{"compound": "ScInO3", "space_group": "R-3", "system": "(0001) surface, 18.9 Å film", "method": "LDA", "mean nearest-neighbour distance [Å]": 2.044, "extent of the slab's atomic coordinates along the surface normal [Å]": 16.80, "closest atom–atom distance [Å]": 1.967}
{"compound": "HfPtSi2", "space_group": "Pmc21", "system": "(0 1 0) slab, 13.6 Å thick film", "method": "PBEsol", "mean nearest-neighbour distance [Å]": 2.525, "extent of the slab's atomic coordinates along the surface normal [Å]": 12.62, "closest atom–atom distance [Å]": 2.442}
{"compound": "Si2CGe", "space_group": "P3m1", "system": "(11-20) surface, 8.6 Å film", "method": "PBEsol", "mean nearest-neighbour distance [Å]": 2.063, "extent of the slab's atomic coordinates along the surface normal [Å]": 8.730, "closest atom–atom distance [Å]": 1.761}
{"compound": "rock-salt CsF", "space_group": "Fm-3m", "system": "(110) surface, 8.5 Å film", "method": "PBEsol", "mean nearest-neighbour distance [Å]": 2.804, "extent of the slab's atomic coordinates along the surface normal [Å]": 6.324, "closest atom–atom distance [Å]": 2.803}
{"compound": "lanthanum copper oxyselenide (LaCuOSe)", "space_group": "P4/nmm", "system": "(1 0 0) slab, 4.0 Å thick film", "method": "PBEsol", "mean nearest-neighbour distance [Å]": 2.327, "extent of the slab's atomic coordinates along the surface normal [Å]": 3.045, "closest atom–atom distance [Å]": 2.255}
{"compound": "B2 ScAl", "space_group": "Pm-3m", "system": "(110) surface, 16.6 Å film", "method": "PBEsol", "mean nearest-neighbour distance [Å]": 2.889, "extent of the slab's atomic coordinates along the surface normal [Å]": 14.54, "closest atom–atom distance [Å]": 2.857}
{"compound": "RhAl3", "space_group": "P-6m2", "system": "(11-20) slab, 5.8 Å thick film", "method": "PBEsol", "mean nearest-neighbour distance [Å]": 2.508, "extent of the slab's atomic coordinates along the surface normal [Å]": 4.278, "closest atom–atom distance [Å]": 2.423}
{"compound": "InGaAs2", "space_group": "P3m1", "system": "(11-20) surface, 8.3 Å film", "method": "r2SCAN", "mean nearest-neighbour distance [Å]": 2.496, "extent of the slab's atomic coordinates along the surface normal [Å]": 7.071, "closest atom–atom distance [Å]": 2.394}
{"compound": "Pb2SnTiO6", "space_group": "I4/m", "system": "(100) surface, 11.4 Å film", "method": "PBE", "mean nearest-neighbour distance [Å]": 2.056, "extent of the slab's atomic coordinates along the surface normal [Å]": 10.96, "closest atom–atom distance [Å]": 1.746}
{"compound": "CrFeCoZn", "space_group": "F-43m", "system": "(1 1 0) slab, 4.1 Å thick film", "method": "PBEsol", "mean nearest-neighbour distance [Å]": 2.352, "extent of the slab's atomic coordinates along the surface normal [Å]": 2.409, "closest atom–atom distance [Å]": 2.276}
{"compound": "WMoO6", "space_group": "Pmn21", "system": "two-dimensional (2D) nanosheet, layer number N = 1", "method": "rVV10", "mean nearest-neighbour distance [Å]": 1.791, "vertical distance between the top and bottom atoms [Å]": 6.443, "lattice parameter a [Å]": 3.732, "b-axis length [Å]": 3.856}
{"compound": "sodium lanthanum oxide (NaLaO2)", "space_group": "R-3m", "system": "(11-20) slab, 7.2 Å thick film", "method": "r2SCAN", "mean nearest-neighbour distance [Å]": 2.268, "extent of the slab's atomic coordinates along the surface normal [Å]": 5.396, "closest atom–atom distance [Å]": 2.261}
{"compound": "rock-salt ZnO", "space_group": "Fm-3m", "system": "(110) surface, 4.5 Å film", "method": "PBEsol", "mean nearest-neighbour distance [Å]": 2.080, "extent of the slab's atomic coordinates along the surface normal [Å]": 2.880, "closest atom–atom distance [Å]": 2.076}
{"compound": "delafossite PdCoO2", "system": "(10-10) slab, 5.8 Å thick film", "method": "PBE", "mean nearest-neighbour distance [Å]": 1.874, "extent of the slab's atomic coordinates along the surface normal [Å]": 5.064, "closest atom–atom distance [Å]": 1.778}
{"compound": "GaAlN2", "space_group": "Pmn21", "system": "(1 0 0) slab, 4.8 Å thick film", "method": "PBE", "mean nearest-neighbour distance [Å]": 1.850, "extent of the slab's atomic coordinates along the surface normal [Å]": 3.264, "closest atom–atom distance [Å]": 1.802}
{"compound": "nickel monosilicide (NiSi)", "system": "film with its surfaces parallel to the (001) planes, approx. thickness 11 Å, Pt instead of the outermost Ni", "method": "PBEsol", "mean nearest-neighbour distance [Å]": 2.278, "vertical distance between the top and bottom atoms [Å]": 10.20, "nearest-neighbour distance from a substitution site to the rest of the slab [Å]": 2.386}